## α-quartz SiO2, C dopant on an O site adjacent to a Zr dopant on a Si site
PBE0 results
remark: C_O–Zr_Si(-1) has rearranged away from the named sites; C_O–Zr_Si(-2) has rearranged away from the named sites
(−/2−) CTL above the VBM: 5.34 eV

## (110) TiSi2O6 surface (C2/c), top layer O, then TiO
r2SCAN meta-GGA results
surface energy γ: 0.8 J/m2

## Ba3Y2O6 (I4/mmm), Ba vacancy defect, 4e site (0, 0, 0.18)
r²SCAN with HSE06 band edges results
(−/2−) CTL above the VBM: 0.72 eV
(−/2−) CTL below the CBM: 3.27 eV

## (111) LaY7O12 surface (I2_12_12_1), top layer 3 O, then 3 O and 3 O, from the bulk band edges
HSE06 hybrid DFT results
conduction band minimum below the vacuum level: 1.2 eV